First-principles data

bare amorphous InGaZnO4 substrate, surface Ga atom (bonded to 4 O, and to F of the adsorbate; 1.7 Å below the adsorbate-free surface's top heavy atom) beside intact adsorbed XeF2, coverage 0.86 per nm² / HSE06 ΔSCF on r²SCAN+rVV10 geometries (remark: its lab check passed, but had no case like this; one small patch, and a learned potential made the glass; its calibration, in a metal, may not carry over; at best metastable, as a reacted form is lower) / core-level Ga 2p3/2 binding energy (from the vacuum level of the adsorbate-free surface, calibrated to one measured line): 1123.11 eV